crystal	system	functional	remark	result
hydrogenated amorphous silicon carbide (SiC:H) with 42% H (modelled as Si40C44H60)	reaction Si-Si + CH3OH → Si-OCH3 + H-Si of one molecule with one Si-Si bond, at one 2.39 Å bond picked for a low transition state, with the attacked Si bonded to 2 C and 2 Si, and the leaving Si to 1 H, 2 C and 1 Si at angles of 98°, 116° and 116° to the bond	transition-state theory on r2SCAN+rVV10	not checked against measurements; the glass is a bond-switching model; no tunnelling or back reaction	log10(A/s⁻¹) at 900 °C (ZPE term included in A) 12.8
glassy GeSe	reaction Ge-Se + HCl → Ge-Cl + H-Se of one molecule with one Ge-Se bond, one typical 2.4 Å bond, attacked Ge coordination: 2 Se + 2 Ge, leaving Se coordination: 2 Ge, angle at leaving Se: 96°	transition-state theory on r2SCAN+rVV10	not checked against measurements; a learned potential made the glass; other bonds change too; the highest of 2 saddles; rough, as the saddle's unstable mode wasn't resolved; the attacked bond doesn't fully break; no tunnelling or back reaction	log10(A/s⁻¹) at 900 °C (ZPE term included in A) 12.9
glassy Si₄O₅N₂	reaction Si-N + H2 → Si-H + H-N of one molecule with one Si-N bond, single representative site, d(Si–N) = 1.71 Å, attacked Si coordination: 1 O + 3 N, leaving N coordination: 3 Si, ∠Si–N–Si = 113° and 119° to the breaking bond	transition-state theory on r2SCAN+rVV10	not checked against measurements; a learned potential made the glass; the attacked bond doesn't fully break; no tunnelling or back reaction	log10(A/s⁻¹) at 25 °C (ZPE term included in A) 10.8; log10 of the rate constant in s⁻¹ from the pre-reaction complex at 400 °C -9.3; log10 per-bond rate (s⁻¹, equilibrated with 1 bar of gas, 400 °C) -13.6; log10(A/s⁻¹) at 400 °C (ZPE term included in A) 10.7; log10 of the rate constant in s⁻¹ from the pre-reaction complex at 900 °C -0.9; log10 per-bond rate (s⁻¹, equilibrated with 1 bar of gas, 900 °C) -5.1
glassy WO₃	reaction W-O + HF → W-F + H-O of one molecule with one W-O bond, single typical site: bond length 1.94 Å, W under attack with 6 O neighbors, departing O with 2 W neighbors and a bond angle of 121°	transition-state theory on r2SCAN+rVV10	not checked against measurements; a learned potential made the glass; its cells are open ones, with large voids; the attacked bond doesn't fully break; no tunnelling or back reaction	log10(A/s⁻¹) at 25 °C (ZPE term included in A) 12.9; log10(A/s⁻¹) at 400 °C (ZPE term included in A) 12.1; log10(A/s⁻¹) at 900 °C (ZPE term included in A) 11.8
glassy HfO₂	reaction Hf-O + H2S → Hf-SH + H-O of one molecule with one Hf-O bond, for one 2.12 Å Hf–O bond chosen for its low-energy transition state, attacked Hf coordinated by 7 O, leaving O by 3 Hf, Hf–O–Hf angles 103° and 141° to that bond	transition-state theory on r2SCAN+rVV10	not checked against measurements; a learned potential made the glass; other bonds change too; the attacked bond doesn't fully break; a higher saddle may lie on the way; no tunnelling or back reaction	log10(A/s⁻¹) at 25 °C (ZPE term included in A) 13.7; log10(A/s⁻¹) at 400 °C (ZPE term included in A) 13.3; log10(A/s⁻¹) at 900 °C (ZPE term included in A) 13.2
fluorinated silicate glass (SiOF) containing 7 at.% F (Si₃₆F₈O₆₈ cell)	reaction Si-O + HBr → Si-Br + H-O of one molecule with one Si-O bond, attack on Si bonded to 4 O, cleaving one 1.63 Å bond to O that bridges 2 Si at 128°, site chosen for low product energy	transition-state theory on r2SCAN+rVV10	not checked against measurements; the glass is a bond-switching model; the highest of 2 saddles; no tunnelling or back reaction	log10(A/s⁻¹) at 25 °C (ZPE term included in A) 11.0; log10 of the rate constant in s⁻¹ from the pre-reaction complex at 400 °C -4.8; log10 per-bond rate (s⁻¹, equilibrated with 1 bar of gas, 400 °C) -13.3; log10(A/s⁻¹) at 400 °C (ZPE term included in A) 11.6; log10 of the rate constant in s⁻¹ from the pre-reaction complex at 900 °C 2.4; log10 per-bond rate (s⁻¹, equilibrated with 1 bar of gas, 900 °C) -5.3
SiN:H (Si-rich, amorphous, H content 13 at.%, model Si₅₂N₅₆H₁₆)	reaction Si-H + H2 → Si-H + H2 of one molecule with one Si-H bond, r(Si–H) = 1.48 Å, one bond selected for low E_product, attacked Si CN = 2 (H) + 2 (N), leaving H CN = 1 (Si)	transition-state theory on r2SCAN+rVV10	not checked against measurements; the glass is a bond-switching model; other bonds change too; no tunnelling or back reaction	log10(A/s⁻¹) at 900 °C (ZPE term included in A) 11.5
glassy Zr₂Al₂O₇	reaction Al-O + H2 → Al-H + H-O of one molecule with one Al-O bond, single site picked for low TS energy, d(Al–O) = 1.86 Å, attacked Al coordination 5 O, leaving O coordination 2 Al + 2 Zr, angles to the bond at that O = 90°, 132°, 140°	transition-state theory on r2SCAN+rVV10	not checked against measurements; a learned potential made the glass; rough, as the saddle's unstable mode wasn't resolved; no tunnelling or back reaction	log10(A/s⁻¹) at 25 °C (ZPE term included in A) 13.3; log10(A/s⁻¹) at 400 °C (ZPE term included in A) 13.1; log10(A/s⁻¹) at 900 °C (ZPE term included in A) 13.0
a-SiO₂ (normal density, bond-switching model)	reaction Si-O + H2 → Si-H + H-O of one molecule with one Si-O bond, attack on the Si of an SiO4 unit at one 1.62 Å bond chosen for a low saddle point, leaving O shared by 2 Si with a bridging angle of 122°	transition-state theory on r2SCAN+rVV10	not checked against measurements; the glass is a bond-switching model; the attacked bond doesn't fully break; no tunnelling or back reaction	log10(A/s⁻¹) at 900 °C (ZPE term included in A) 11.0
glassy HfSiO₄	reaction Hf-O + H2S → Hf-SH + H-O of one molecule with one Hf-O bond, attack on Hf bonded to 6 O, cleaving one 1.97 Å bond to O that bridges 2 Hf at 107°, site chosen for low product energy	transition-state theory on r2SCAN+rVV10	not checked against measurements; a learned potential made the glass; other bonds change too; includes the molecule's move from another atom, where it may react more easily; the attacked bond doesn't fully break; no tunnelling or back reaction	log10(A/s⁻¹) at 25 °C (ZPE term included in A) 13.9; log10(A/s⁻¹) at 400 °C (ZPE term included in A) 13.4; log10(A/s⁻¹) at 900 °C (ZPE term included in A) 13.3
organosilicate glass (SiCOH) with one methyl group to each Si (modelled as Si22C22O33H66)	reaction Si-CH3 + CH3OH → Si-OCH3 + CH4 of one molecule with one Si-CH3 bond, at one 1.84 Å bond picked for a low transition state, with the attacked Si bonded to 3 O and 1 C, and the leaving C to 3 H and 1 Si at angles of 111°, 111° and 112° to the bond	transition-state theory on r2SCAN+rVV10	not checked against measurements; the glass is a bond-switching model; no tunnelling or back reaction	log10(A/s⁻¹) at 900 °C (ZPE term included in A) 12.3
amorphous As2Se3	reaction As-As + H2 → As-H + H-As of one molecule with one As-As bond, at one 2.51 Å bond picked for a low transition state and as typical, with the attacked As bonded to 1 Se and 2 As, and the leaving As to 2 Se and 1 As at angles of 89° and 107° to the bond	transition-state theory on r2SCAN+rVV10	not checked against measurements; a learned potential made the glass; other bonds change too; no tunnelling or back reaction	log10(A/s⁻¹) at 25 °C (ZPE term included in A) 12.7; log10 of the rate constant in s⁻¹ from the pre-reaction complex at 400 °C -2.0; log10 per-bond rate (s⁻¹, equilibrated with 1 bar of gas, 400 °C) -7.8; log10(A/s⁻¹) at 400 °C (ZPE term included in A) 12.0; log10 of the rate constant in s⁻¹ from the pre-reaction complex at 900 °C 3.7; log10 per-bond rate (s⁻¹, equilibrated with 1 bar of gas, 900 °C) -1.5
Si₃₂P₄O₇₄ supercell representing PSG with Si/P = 8	reaction Si-O + H2S → Si-SH + H-O of one molecule with one Si-O bond, single typical site: bond length 1.62 Å, Si under attack with 4 O neighbors, departing O with 2 Si neighbors and a bond angle of 148°	transition-state theory on r2SCAN+rVV10	not checked against measurements; the glass is a bond-switching model; no tunnelling or back reaction	log10(A/s⁻¹) at 25 °C (ZPE term included in A) 13.8; log10 of the rate constant in s⁻¹ from the pre-reaction complex at 400 °C 2.0; log10 per-bond rate (s⁻¹, equilibrated with 1 bar of gas, 400 °C) -12.6; log10(A/s⁻¹) at 400 °C (ZPE term included in A) 13.1; log10 of the rate constant in s⁻¹ from the pre-reaction complex at 900 °C 6.5; log10 per-bond rate (s⁻¹, equilibrated with 1 bar of gas, 900 °C) -5.2
glassy ZrSiO₄	reaction Si-O + NH3 → Si-NH2 + H-O of one molecule with one Si-O bond, single typical site: bond length 1.64 Å, Si under attack with 4 O neighbors, departing O with 2 Si neighbors and a bond angle of 120°	transition-state theory on r2SCAN+rVV10	not checked against measurements; a learned potential made the glass; other bonds change too; the highest of 2 saddles; includes the molecule's move from another atom, where it may react more easily; no tunnelling or back reaction	log10(A/s⁻¹) at 25 °C (ZPE term included in A) 14.3; log10(A/s⁻¹) at 400 °C (ZPE term included in A) 13.4; log10(A/s⁻¹) at 900 °C (ZPE term included in A) 13.2
glassy Si₂N₂O	reaction Si-O + H2S → Si-SH + H-O of one molecule with one Si-O bond, one bond chosen for a low TS, 1.63 Å long, coordination 3 O + 1 N at the attacked Si and 2 Si at the leaving O, angle at that O 122°	transition-state theory on r2SCAN+rVV10	not checked against measurements; a learned potential made the glass; the attacked bond doesn't fully break; no tunnelling or back reaction	log10(A/s⁻¹) at 900 °C (ZPE term included in A) 12.9
a-C:H with 36 at.% H (modeled as C₉₆H₅₄)	reaction C-C + HBr → C-Br + H-C of one molecule with one C-C bond, at one 1.58 Å bond picked for a low transition state, with the attacked C bonded to 1 H and 2 C, and the leaving C to 4 C at angles of 91°, 113° and 133° to the bond	transition-state theory on r2SCAN+rVV10	not checked against measurements; the glass is a bond-switching model; the highest of 2 saddles; no tunnelling or back reaction	log10(A/s⁻¹) at 900 °C (ZPE term included in A) 12.5